Computed values

[HSE06@PBE] monoclinic Mg2GeSiN4 in Pc, #7, point defect Bi_{Ge}, substituted fraction x = 1/4: calculated maximum bandgap in the neighbourhood of the Fermi energy = 1.899 eV, calculated energy of the lowest unoccupied state relative to the highest occupied state = 0.975 eV, net μ_spin per cell = 1 μ_B, largest on-site spin moment = 0.106 μ_B
[DFT-PBE] Fe2ScIn3S8 in R-3m: ρ_calc = 4.191 g/cm^3, mean nearest-neighbor separation = 2.417 Å, cell parameter a = 7.548 Å, length of lattice vector c = 18.25 Å, average distance from In to its 6 nearest neighbors = 2.653 Å, average distance from Sc to its 6 nearest neighbors = 2.596 Å